Simulation summary

crystal; symmetry; system; theory; result
La-Pt compound LaPt₅; #191; +0.8% [11̄00] uniaxial strain; PET-OMAD-S (machine-learned potential); "energy difference ΔE with respect to the unstrained lattice 0.657 meV/atom; tension-positive uniaxial stress 1.365 GPa"
Hf2Zr3Ti3N8; P2/m; -1.5% biaxial strain in the (001) plane; vdW-DF-cx; average volume per atom 10.7 Å^3/atom
Pd₃Ni₄Ge₄Si; #107; biaxially strained by -1% in the (001) plane; WC; "electronic density of states near the Fermi level (within about 0.4 eV) 0.426 states/eV per atom; energy difference ΔE with respect to the unstrained lattice 2.445 meV/atom; mean biaxial stress (tension positive) -2.763 GPa"
Pb2TiNbO6; P4/mmm; -; PBE+rVV10L; electronic density of states near the Fermi level (within about 0.2 eV) 0.229 states/eV per atom